First-principles data

Compound  Symmetry  Case  Method  Remark  Result
monoclinic cesium rubidium chromium selenide (Cs2RbCr3Se6)  Cm  -  DFT (r2SCAN)  -  magnetization M 0.8 μB per atom
orthorhombic GaAlNAs(100) surface  Pmn2_1  3.5 Å thin film  hybrid DFT (HSE06)  doubtful: it includes the strain energy of another functional's geometry  surface energy per unit area 0.6 J m-2
monoclinic AlAsSe3  C2/m  neutral vacant Al site (Va_Al), supercell size: 30 atoms  r²SCAN+rVV10  -  cell spin magnetic moment 1 Bohr magnetons; largest on-site spin moment 0.241 Bohr magnetons
zincblende beryllium telluride  -  Fe-on-Be substitution (Fe_Be), substitution level 1/16  hybrid DFT (HSE06)  doubtful: it includes the strain energy of another functional's geometry  substitutional energy 1.1 eV